Simulation summary

r²SCAN run on lithium titanium tantalum nitride (LiTiTa2N4) in P-3m1 finished: density ρ = 9.69 g/cm³, decomposition energy ΔEd (compound minus competing phases) = 146 meV atom⁻¹, E_coh = 6.50 eV/atom, density of states at the Fermi level = 0.39 per eV per atom
r2SCAN+rVV10 run on Mg2RhCuSb2 in P-4m2 finished: volume per atom = 19.6 Å3/atom
r2SCAN+U run on CoSO4 in Cmcm finished: bulk modulus B0 = 82 GPa
r²SCAN run on iron cobalt antimonide (Fe4CoSb4) in I4/m finished: G-modulus = 13 GPa, modulus of elasticity in tension = 36 GPa
HSE run on Ge1 O15 Sn12 Sr4 in P3 finished: computed band-gap energy = 0.00 eV
r²SCAN run on MgAl4GeN6 in Pmn21 finished: G-modulus = 118 GPa, modulus of elasticity in tension = 294 GPa
PBEsol, with faces that a learned potential relaxed and DFT didn't run on BaGa2Si4Te12 in I422 finished: E_f (5 nm NP, from slabs relaxed by MLIP, not DFT) = -0.175 eV/atom
r²SCAN run on nickel copper germanide (NiCu4Ge) in P4/nmm finished: G-modulus = 50 GPa, modulus of elasticity in tension = 136 GPa
r2SCAN+U run on Y2MoO6 in P2/c finished: computed band-gap energy = 2.90 eV
r²SCAN run on cobalt rhodium germanide (CoRhGe2) in Pmn21 finished: G-modulus = 80 GPa, modulus of elasticity in tension = 206 GPa
r²SCAN run on scandium titanium nitride (ScTi4N4) in C2/m finished: density ρ = 4.96 g/cm³, decomposition energy ΔEd (compound minus competing phases) = 30 meV atom⁻¹, E_coh = 6.49 eV/atom, density of states at the Fermi level = 0.44 per eV per atom
r2SCAN+rVV10 run on cobalt zirconium bromide (Co2Zr25Br48) in R3m finished: density ρ = 5.58 g/cm³, decomposition energy ΔEd (compound minus competing phases) = 84 meV atom⁻¹, E_coh = 4.46 eV/atom